* TaWAu₈ (Cmmm): SOGGA ΔE_f 0.02 eV atom⁻¹
* ScHfRuFe (F4̄3m): AM05 ΔE_f -0.42 eV atom⁻¹
* Cs2CuAuBr6 (I4/mmm): SOGGA11 ΔE_f -0.91 eV atom⁻¹
* InAl2B2As5 (Imm2): LDA ΔE_f -0.07 eV atom⁻¹
* Cs₂KMoI₆ (Fm3̄m): HSE06 ΔE_f -1.24 eV atom⁻¹
* Ba4TeO3 (Pm-3m): TPSS (remark: doubtful: it includes the strain energy of another functional's geometry) ΔE_f -1.89 eV atom⁻¹
* ZrCoNiSi₂ (I4̄m2): WC (remark: doubtful: it includes the strain energy of another functional's geometry) ΔE_f -0.85 eV atom⁻¹
* ordered InTe₀.₂₅Se₀.₅S₀.₂₅ (Cm): optPBE-vdW ΔE_f -0.48 eV atom⁻¹
* ordered Sn₀.₂₅Ge₀.₇₅ (Cmcm): revTPSS (remark: doubtful: it includes the strain energy of another functional's geometry) ΔE_f 0.03 eV atom⁻¹
* Pb3CdSe2Te2 (R3m): LDA ΔE_f -0.23 eV atom⁻¹
* TlGa3Al2P6 (P3m1): r2SCAN ΔE_f -0.45 eV atom⁻¹
* PdSbSe (Pmn2₁): BEEF-vdW ΔE_f -0.36 eV atom⁻¹
* HfTi2Hg3 (P4/mmm): PET-OMat-S (machine-learned potential) ΔE_f 0.01 eV atom⁻¹
* BaSrPdGa (R3m): PET-OMAD-S (machine-learned potential) ΔE_f -0.51 eV atom⁻¹
* WNi₂ (Immm): optB88-vdW (remark: doubtful: it includes the strain energy of another functional's geometry) ΔE_f -0.09 eV atom⁻¹
* BAl2P2As (I-4m2): PBEsol ΔE_f -0.22 eV atom⁻¹
* Rb₂NbCl₃F (Immm): PBEsol ΔE_f -1.66 eV atom⁻¹
* KLiCu2Br4 (I222): MS2 (remark: doubtful: it includes the strain energy of another functional's geometry) ΔE_f -0.99 eV atom⁻¹
* SrIrFeB₂ (I4̄m2): HSE06 (remark: doubtful) ΔE_f -0.24 eV atom⁻¹
* WTa3C4 (Amm2): TM ΔE_f 0.10 eV atom⁻¹
* HfTiAu (P4/nmm): vdW-DF-cx (remark: doubtful: it includes the strain energy of another functional's geometry) ΔE_f -0.41 eV atom⁻¹
* Cd₂Zn₄S₃Se₃ (P3m1): r2SCAN ΔE_f -0.83 eV atom⁻¹
* Cr2Ni (Fd-3m): PET-OMat-S (machine-learned potential) ΔE_f 0.26 eV atom⁻¹
* SrCuYS₃ (Cmcm): LDA (remark: doubtful: it includes the strain energy of another functional's geometry) ΔE_f -1.85 eV atom⁻¹